First-principles data

Formula & Symmetry & System & Functional & Remark & Electron affinity [eV] \\
\hline
MgHg$_2$SeTe$_2$(010) slab & No. 8 & 9.0 Å film & MS0 & - & 4.12 \\
Rb$_2$TeCl$_2$Br$_4$(101) slab & No. 87 & 6.1 Å film & rev-vdW-DF2 & - & 3.93 \\
HgS(100) slab & No. 31 & 9.6 Å film & PBEsol & - & 5.05 \\
Bi$_2$In$_2$Sb$_2$Te$_9$ & - & sheet & PBEsol & - & 4.75 \\
ordered Ga$_{0.5}$Al$_{0.5}$BP$_2$(010) slab & No. 8 & 8.7 Å film & r²SCAN+D3(BJ)-ATM & - & 4.65 \\
ordered Mg$_{0.5}$Zn$_{0.5}$Sn$_2$O$_3$ & - & neutral antisite Zn on the Sn sublattice (ZnSn) (site 2 of 4) in a sheet, 36-atom cell & HSE03 & doubtful & 2.49 \\
Ag$_2$GeTe$_3$(010) slab & No. 36 & 11.4 Å film & HSE06 & - & 4.39 \\
ordered Sn$_{0.5}$Ge$_{0.5}$(100) slab & No. 4 & 12.6 Å film, hydrogen-capped & HSE06 & - & 3.96 \\
Hf4ZrS8Te2 & C2/m & sheet, 2 layers & HSE06+D3 & - & 4.86 \\
HgZn$_2$SSe$_2$(010) slab & No. 8 & 4.0 Å film & HSE06 & - & 3.46 \\
wolframite-type ScNbO$_4$(010) slab & - & 5.7 Å film & r²SCAN & - & 3.73 \\
CuSnSb(110) slab & No. 216 & 6.9 Å film & TASK & - & 3.98 \\
ordered In$_{0.5}$Ga$_{0.5}$P$_{0.75}$As$_{0.25}$(010) slab & No. 8 & 8.1 Å film & HISS & - & 3.50 \\
Gd$_2$ZrO$_5$(001) slab & No. 63 & 16.3 Å film & r²SCAN & - & 0.96 \\
Pb$_2$CdSeTe$_2$(11$\bar{2}$0) slab & No. 156 & 4.4 Å film & HSE06 & - & 3.57 \\
In$_2$S$_3$ & - & sheet & LDA & - & 5.24 \\